compound & space group & system & theory & ΔE_H* (anion site) [eV] \\
\hline
VSi$_2$O$_6$(001) & #5 & on: anion & r²SCAN+U & -0.45 \\